## gaseous SeF2, name: selenium difluoride
CCSD(T)//ωB97X-D3(BJ) results
remark: not checked against measurements
vertical ionization energy: 10.03 eV
adiabatic ionisation potential (AIP): 9.87 eV
vertical EA: 0.16 eV
anion vertical detachment energy: 3.29 eV

## reaction Ru(chd)(CO)* → Ru(CO)* + chd* on Ru/Si-terminated CsCl-type RuSi(110), chd: 1,3-cyclohexadiene
harmonic transition-state theory on r2SCAN+rVV10//rev-vdW-DF2 results
remark: the same calculation in rev-vdW-DF2 missed its lab check on barriers; the path may rise further; only an estimate, as no saddle converged
log10 of the forward rate coefficient in s⁻¹ at 200 °C: -5.4
log10 of the forward rate coefficient in s⁻¹ at 300 °C: -2.2
log10 of the forward rate coefficient in s⁻¹ at 400 °C: 0.0
log10 of the reverse rate constant in s⁻¹ at 300 °C, per site at unit coverages: 6.3

## HfSiSe [P4/nmm], r2SCAN structure
LAK + Boltzmann transport with a constant mean free path results
remark: the same calculation in r2SCAN missed its lab check; so anisotropic that a polycrystal's value can lie far from the mean
single-band carrier concentration at 295 K from the absolute value of the mean RH: 0.372 ×10²² cm⁻³
ratio of Hall mobility to mean free path (in nm) at 295 K: 5.35 cm² V⁻¹ s⁻¹

## gaseous SF3Br, name: bromotrifluorosulfur
ωB97X-D3(BJ) results
smallest sulfur–fluorine internuclear separation (central atom to ligand): 1.569 Å
maximum centre-to-ligand S–F distance: 1.668 Å
S-Br internuclear distance: 2.178 Å
Br-S-F bond angle (min.): 89 degrees
∠(Br–S–F)_max: 104 degrees
narrowest F–S–F angle: 87 degrees

## α-Al2O3(0001) (hydroxylated, bridging OH: 15.3 nm⁻²), band of the O-H stretch of weakly hydrogen-bonded OH bonded to two Al (3 modes per cell) at the reacting site before the step O-H* + O-HfCl3* → (O)2HfCl2* + HCl (earlier: HfCl4 binds at O-H and loses Cl as HCl), 1.4 nm² per periodic cell
r2SCAN+rVV10 results
remark: such values missed their lab check in r2SCAN+rVV10; rough for a hydrogen-bonded group
ν_anh (Morse estimate): 3517 cm^-1

## amorphous oxide with a metal composition of In:Ga:Zn = 2:1:3, In atom (neighbours O at 2.05, 2.10, 2.17, 2.18 and 2.20 Å; nearest metal Zn at 3.00 Å; 3.73 Å from the defect) at interstitial H (charge +1; as a hydroxyl; nearest metals Zn at 2.3 Å, Zn at 2.3 Å, Zn at 2.7 Å, Zn at 2.7 Å and Ga at 2.8 Å)
r2SCAN ΔSCF results
remark: not checked against measurements; a learned potential made the glass; without the cell's charged background, about 0.2 eV higher per unit of positive charge
XPS chemical shift ΔEb of the In 3d level relative to its mean in the defect-free film: -0.01 eV

## gaseous TeMe(SiMe3)
PBE0-D3(BJ) results
interatomic distance between the central tellurium atom and the carbon atom of the ligand: 2.151 Å
interatomic distance between the central tellurium atom and the silicon atom of the ligand: 2.508 Å
intrinsic atomic orbital partial charge on the central tellurium: -0.01 e
Bader charge of the central Te atom: -0.31 e

## interstitial N at the Σ3 (111)[1-10] STGB in CsCl-structured NiAl, with 1.76 solute atoms per square nanometre
DFT-PBEsol results
remark: not checked against measurements
E_seg at the most stable site vs. the same site type in bulk NiAl (negative if bound): -1.16 eV